HSE predicts that CsGaC2O6 (space group No. 2) has a lattice parameter along the a axis of 4.797 Å, a lattice parameter c of 20.75 Å, a crystallographic density Dx of 3.889 g/cm^3, a mean distance to the closest neighbouring atom of 1.529 Å and a mean nearest-neighbour (NN) distance of gallium for a coordination number of 6 of 1.978 Å.
r²SCAN predicts that the point defect Y_Hf (site 3 of 3) in Hf5RuZn4 (space group No. 123) (20% Y) has a lattice parameter along the a axis of 3.314 Å, a lattice parameter c of 16.63 Å, a doped-site bond distance d_avg, averaged over the 14 nearest neighbours of 3.188 Å and a change in average atomic volume of 4.554 %.